Calculated properties

With r2SCAN+rVV10, we obtain for AgIn₅Te₈ in P4̄2m, #111 (remark: without LO-TO splitting) a highest phonon wavenumber at q = 0 (without LO–TO splitting) of 191 cm⁻¹. With r²SCAN, we obtain for Ba₂TaN₃ in C2/c, #15 (remark: without LO-TO splitting) a highest phonon wavenumber at q = 0 (without LO–TO splitting) of 948 cm⁻¹.